Calculations on the (02$\bar{2}$1) surface of K$_7$NaSn$_8$O$_{12}$ (space group R3) with r²SCAN yield a surface energy of 0.55 J/m2.

Calculations on the (10$\bar{1}$) surface of MnSn$_2$O$_5$ (space group P$\bar{1}$) with r²SCAN yield a surface energy of 1.28 J/m2.

Calculations on the (001) surface of SnCl$_4$ (space group P2$_1$/c) with r²SCAN+rVV10 yield a surface energy of 0.11 J/m2.

Calculations on the (101) surface of Sr$_2$InSb$_2$F (space group P4$_2$/mcm) with r²SCAN+rVV10 yield a surface energy of 0.57 J/m2.

Calculations on the (311) surface of IrSn3 (space group Cmce) with r²SCAN yield a surface energy of 0.86 J/m2.

Calculations on the (312) surface of InGa$_4$Sb$_5$ (space group I$\bar{4}$) with r²SCAN (remark: may be polar) yield a surface energy of 0.62 J/m2.

With r²SCAN, we obtain for the (20$\bar{1}$) surface of Mg$_5$SnV$_{12}$O$_{36}$ (space group C2/m) a surface energy of 0.67 J/m2.

Calculations on the (80$\bar{1}$) surface of Ta$_{17}$C$_9$N$_{10}$ (space group C2/m) with r²SCAN yield a surface energy of 1.52 J/m2.

With r²SCAN, we obtain for the (111) surface of Y6Mg3O2N2H2Se6 (space group P-1) a surface energy of 0.60 J/m2.

With r²SCAN, we obtain for the (0001) surface of Li$_2$Zr$_5$N$_6$ (space group R$\bar{3}$m) a surface energy of 0.48 J/m2.

With r²SCAN+rVV10, we obtain for the (001) surface of Y$_4$In$_2$Se$_7$ (space group C2/m) (remark: may be polar) a surface energy of 0.66 J/m2.

With r²SCAN, we obtain for the (111) surface of WCo$_2$Be (space group Fm$\bar{3}$m) a surface energy of 3.20 J/m2.

With r²SCAN+rVV10, we obtain for the (100) surface of half-Heusler ScNiSb (space group F$\bar{4}$3m) (no spin) a surface energy of 1.77 J/m2.

With r²SCAN, we obtain for the (10$\bar{1}$0) surface of CdZr$_4$N$_3$ (space group P6$_3$/mmc) a surface energy of 1.81 J/m2.

With r²SCAN, we obtain for the (212) surface of UTaC$_2$ (space group Pnma) a surface energy of 2.63 J/m2.

Calculations on the (010) surface of TlBiO3 (space group Pca21) with r²SCAN+rVV10 yield a surface energy of 0.66 J/m2.